Simulation summary

HZO [P2₁] by WC (remark: doubtful: it includes the strain energy of another functional's geometry) → formation energy -3.67 eV/atom
PbCd₂SeTe₂ [Cm] by PET-MAD-S 1.6 (machine-learned potential) → formation energy -0.56 eV/atom
zinc metasilicate [C2/m] by DFT (PBE) → formation energy -2.04 eV/atom; vs experiment: ZnSiO3 (phase not stated): formation enthalpy = -1260 kJ/mol (298 K)
AlInB₄N₃P₃ [Cm] by PET-OMat-S (machine-learned potential) → formation energy -0.23 eV/atom
aluminium tantalate [I4₁md] by rSCAN (remark: doubtful: it includes the strain energy of another functional's geometry) → formation energy -3.22 eV/atom
SiGe [C2/c] by MACE-MPA-0 (machine-learned potential) → formation energy 0.01 eV/atom
Al₄P₃Sb [Cm] by WC (remark: doubtful: it includes the strain energy of another functional's geometry) → formation energy -0.44 eV/atom
AlGaI₆O₁₈ [P3] by r2SCAN meta-GGA (remark: doubtful) → formation energy -0.80 eV/atom